BaMo2O8Rb2 in R-3m by r2SCAN+rVV10 => magnetization M 0.00 μB per atom
CuMnO4 in Cmcm by r²SCAN => magnetization M 0.00 μB per atom
PSF3 (thiophosphoryl trifluoride) in Pnma by r2SCAN+D4 => magnetization M 0.00 μB per atom
BGa2Ir6 in Fm-3m by r²SCAN => magnetization M 0.00 μB per atom
Ba2EuO6W in Fm-3m by r²SCAN => magnetization M 0.70 μB per atom
Na2S2O7 (sodium disulfate) in C2 by GGA-PBEsol => magnetization M 0.00 μB per atom
PSr in P-62m by HSEsol => magnetization M 0.00 μB per atom
Mg3SSeTe in Cc by r2SCAN+rVV10 => magnetization M 0.00 μB per atom